Computed values

GaSb(PO4)2 [C2] / r²SCAN / formation energy: -2.14 eV/atom
S1 Te3 Zr4 [P-6m2, #187] / r²SCAN / volume: 22.5 Å³/atom
Cu<sub>2</sub>ZnO<sub>4</sub> (copper zinc oxide) [I4<sub>1</sub>/amd, #141] / r²SCAN / magnetic moment: 0.00 μB/atom
KCuO<sub>2</sub> (potassium copper oxide) [Cmcm, #63] / HSE06 / static dielectric constant: 6.2